Q: What does PBEsol give for a cubic Pd6Ga2B(311) slab (#225)?
A: The work function is 4.72 eV.

Q: What does r2SCAN give for rhombohedral CaY2C (#166)?
A: The bulk modulus is 41 GPa.

Task: estimate the vdW-DF3-opt2 result for monoclinic Ga(OH)2F (#5).
Answer: calculated band gap 3.85 eV

Q: What does r2SCAN give for a tetragonal Fe2Pt(102) slab (#139)?
A: The work function is 4.51 eV.

Task: estimate the r2SCAN+U+rVV10 result for tetragonal MnGe2O6 (#136).
Answer: energy of formation -1.91 eV per atom

Q: What does HSE06 give for triclinic Ba8Ta15TcO47F (#1)?
A: The calculated band gap is 3.68 eV.

Q: What does r2SCAN+rVV10 give for an orthorhombic SnGe2S3(100) slab (#62) (against: TiO2)?
A: The semilocal ionisation energy is 4.64 eV and the semilocal electron affinity is 3.69 eV.

Q: What does HSE06 give for triclinic Si4O8Se (#1)?
A: The calculated band gap is 2.77 eV.

Task: estimate the B3LYP result for trigonal Ca26CdC27Se9 (#156).
Answer: energy of formation -0.74 eV per atom

Task: estimate the r2SCAN result for La10Os7Ir3Si10 (P-4m2).
Answer: mean surface energy of the equilibrium shape 0.83 J/m², share of the equilibrium shape on its main form of face 60 %, flatness of the equilibrium shape 3.08, elongation of the equilibrium shape 1, sphericity of the equilibrium shape 0.74 and formation energy of a 5 nm particle -0.628 eV per atom

Q: What does the study of adsorption in the RPA (on RPBE's orbitals and r2SCAN+rVV10's structures) give for a trigonal MgAlSbTe(11-20) slab (#156) (sites: 1)?
A: The adsorption energy of H in the RPA is 0.53 eV.

Q: What does r2SCAN give for monoclinic LiCaLuMg3N4 (#11)?
A: The net moment is 0.00 μB per atom.